Calculated properties

Formula  System  Method  Remark  Energy relative to the wurtzite film [meV per formula unit]
Al0.67Sc0.33N with 16.7% cation-site La doping in the layered-hexagonal (h-BN-type) phase, layers held planar  in-plane lattice fixed to that of wurtzite (0001) at +3% biaxial strain, one Al24Sc16La8N48 special quasirandom structure  HSE06 on r²SCAN+rVV10 geometries  not checked against measurements  145.2
GaN with 33.3% cation-site Y doping in the layered-hexagonal (h-BN-type) phase, layers held planar  in-plane lattice fixed to that of wurtzite (0001) at +2% biaxial strain, one Ga32Y16N48 special quasirandom structure  HSE06 on r²SCAN+rVV10 geometries  not checked against measurements  257.8